First-principles data

| Compound | Symmetry | Case | Theory | Remark | Result |
|---|---|---|---|---|---|
| Hf$_3$Zr$_3$PdSb$_2$ | P$\bar{6}$2m | under biaxial strain of +4.5% in the (0001) plane, other dimensions fixed | WC | - | electronic DOS in a window of about ±0.2 eV centered on the Fermi energy 0.612 states/eV per atom |
| Nb$_5$Se$_2$ | I4/mmm | - | r2SCAN+D3(BJ) | doubtful | electronic DOS in a window of about ±0.2 eV centered on the Fermi energy 0.683 states/eV per atom |
| BaSrNi2Sn2 | Cm | +1.5% biaxial strain in the (001) plane | r²SCAN | - | electronic DOS in a window of about ±0.2 eV centered on the Fermi energy 0.593 states/eV per atom; E(ε) − E(0) 2.612 meV atom⁻¹; mean in-plane stress σ$_∥$ (positive = tensile) 1.061 GPa |
| Ru$_3$Ga | Fm$\bar{3}$m | at the lattice parameters of Co$_3$Ga | LDA | - | electronic DOS in a window of about ±0.2 eV centered on the Fermi energy 1.057 states/eV per atom; ⟨v$_F$⟩ 2.268 10⁵ m/s |
| Si$_2$C$_3$ | Imma | at the lattice parameters of Ge$_2$C$_3$ | r2SCAN+D3(BJ)-ATM | - | electronic DOS in a window of about ±0.2 eV centered on the Fermi energy 0.269 states/eV per atom |
| ScIn$_2$S$_4$ | R$\bar{3}$m | - | optB88-vdW | - | electronic DOS in a window of about ±0.2 eV centered on the Fermi energy 0.466 states/eV per atom |
| NaOsOBr$_4$ | C2/m | - | LDA | doubtful: the average over energy may be far from the value at the Fermi level itself, and can even change the other way | electronic DOS in a window of about ±0.2 eV centered on the Fermi energy 0.856 states/eV per atom |
| K$_2$ZrTaC$_6$ | Fm$\bar{3}$m | at the lattice parameters of K$_2$ZrTaO$_6$ | LDA | - | electronic DOS in a window of about ±0.2 eV centered on the Fermi energy 0.523 states/eV per atom |
| NpCuPO | P4/nmm | - | OFR2 | - | electronic DOS in a window of about ±0.2 eV centered on the Fermi energy 0.801 states/eV per atom; spin polarization ratio near the Fermi energy 93.50 %; maximum local spin moment 3.147 μB |
| TaRh2 | Cmmm | - | v2-sregTM | - | electronic DOS in a window of about ±0.2 eV centered on the Fermi energy 0.500 states/eV per atom |
| B2 TiRu | - | - | GGA-PBEsol | - | electronic DOS in a window of about ±0.2 eV centered on the Fermi energy 0.254 states/eV per atom; ⟨v$_F$⟩ 7.313 10⁵ m/s |
| ZrTl$_6$ | Fm$\bar{3}$m | - | WC | doubtful | electronic DOS in a window of about ±0.2 eV centered on the Fermi energy 0.497 states/eV per atom |
| Co$_3$Zn$_4$ | R$\bar{3}$m | at the lattice parameters of Ir$_3$Zn$_4$ | PBEsol+SOC | doubtful: a control may not isolate what it is meant to, or may not be quite as described | electronic DOS in a window of about ±0.2 eV centered on the Fermi energy 1.489 states/eV per atom; maximum local spin moment 1.331 μB |
| W$_2$Co$_3$Al$_3$ | P4mm | at the lattice parameters of Ti$_2$Co$_3$Al$_3$ | GAM | - | electronic DOS in a window of about ±0.2 eV centered on the Fermi energy 1.028 states/eV per atom |
| Ta$_3$Cu$_5$ | P4/mmm | (001)-plane biaxial strain: +0.8% | r²SCAN | - | electronic DOS in a window of about ±0.2 eV centered on the Fermi energy 0.834 states/eV per atom; mean in-plane stress σ$_∥$ (positive = tensile) 1.415 GPa |
| Au$_2$CuIn | P4/mmm | - | r2SCAN-L | - | electronic DOS in a window of about ±0.2 eV centered on the Fermi energy 0.287 states/eV per atom; ⟨v$_F$⟩ 11.60 10⁵ m/s |
| Mg$_2$Ga$_2$Sn$_3$ | P$\bar{1}$ | - | r²SCAN | - | electronic DOS in a window of about ±0.2 eV centered on the Fermi energy 0.361 states/eV per atom |
| ScNbMnFe | P4$_2$/mmc | - | MS-PBEl | - | electronic DOS in a window of about ±0.2 eV centered on the Fermi energy 0.830 states/eV per atom; maximum local spin moment 0.004 μB |
| CsNbCl$_3$ | P6$_3$/mmc | - | TASK | doubtful: the k-mesh, or the interpolation on it, may be too coarse | electronic DOS in a window of about ±0.2 eV centered on the Fermi energy 0.055 states/eV per atom |
| LuFeNO | P4/mmm | - | PBEsol+SOC | - | electronic DOS in a window of about ±0.2 eV centered on the Fermi energy 0.685 states/eV per atom; maximum local spin moment 3.412 μB; magnitude of the largest atomic orbital magnetic moment 0.090 μB |
| Cr$_2$Mn$_3$Al | P4/mmm | - | r²SCAN | - | electronic DOS in a window of about ±0.2 eV centered on the Fermi energy 0.507 states/eV per atom |
| HfMo$_3$C$_2$N$_2$ | R$\bar{3}$m | - | r²SCAN | - | electronic DOS in a window of about ±0.2 eV centered on the Fermi energy 0.652 states/eV per atom |
| Sc$_2$Ti$_3$N$_4$ | P$\bar{3}$m1 | - | vdW-DF3-opt1 | doubtful | electronic DOS in a window of about ±0.2 eV centered on the Fermi energy 0.430 states/eV per atom |
| HfZrTiN2 | Cm | - | AM05 | - | electronic DOS in a window of about ±0.2 eV centered on the Fermi energy 0.438 states/eV per atom |
| CoNi$_2$In$_3$ | P$\bar{3}$m1 | - | GGA-PBEsol | - | electronic DOS in a window of about ±0.2 eV centered on the Fermi energy 0.717 states/eV per atom; spin polarization ratio near the Fermi energy -27.02 %; G$_{Hill}$ 37.42 GPa; Young's modulus (Voigt–Reuss–Hill average) 103.0 GPa; C$_{11}$ 220.5 GPa; C$_{12}$ 106.6 GPa |
| In$_5$N$_2$As$_2$Sb | Cm | - | WC | - | electronic DOS in a window of about ±0.2 eV centered on the Fermi energy 0.121 states/eV per atom |
| NbWSi$_2$C$_4$ | P3m1 | - | WC | - | electronic DOS in a window of about ±0.2 eV centered on the Fermi energy 0.361 states/eV per atom |
| AuIn | Pnma | uniaxial [100] strain of +1.2% | GGA-PBEsol | - | electronic DOS in a window of about ±0.2 eV centered on the Fermi energy 0.287 states/eV per atom; E(ε) − E(0) 0.600 meV atom⁻¹; σ$_{uniaxial}$ (tensile > 0) 0.735 GPa |
| B2 CoGa | Pm-3m | - | GGA-PBEsol | - | electronic DOS in a window of about ±0.2 eV centered on the Fermi energy 0.698 states/eV per atom; ⟨v$_F$⟩ 2.639 10⁵ m/s |
| CaMgNiGa$_2$ | P4/mmm | pressurized to 1.5 GPa | OFR2 | - | electronic DOS in a window of about ±0.2 eV centered on the Fermi energy 0.471 states/eV per atom |
| MnIr$_2$Ge | Fm$\bar{3}$m | - | HSE | - | electronic DOS in a window of about ±0.2 eV centered on the Fermi energy 0.233 states/eV per atom; spin polarization ratio near the Fermi energy 95.60 %; maximum local spin moment 4.070 μB |
| LaPdCuLi | R3m | - | r²SCAN | - | electronic DOS in a window of about ±0.2 eV centered on the Fermi energy 0.455 states/eV per atom; ⟨v$_F$⟩ 4.640 10⁵ m/s |